{"compound": "NaBiS2", "space_group": "R3m", "system": "R3m order with 55% unlike pairs", "method": "PET-OMAD-S (machine-learned potential)", "energy relative to the R3m order with 40% unlike pairs [meV/atom]": 24.05}